amorphous SiO2 with 4.1 OH per nm², adsorbed product of the step O-H* + AlMe2(OiPr) → O-AlMe(OiPr)* + CH4, coverage 0.69 per nm² by r2SCAN on r2SCAN+rVV10 geometries (remark: one small patch, and a learned potential made the glass; the surface is metastable, as it has a lower form; the product may have lower forms) → E_vac(with adsorbate) − E_vac(without adsorbate) -0.10 eV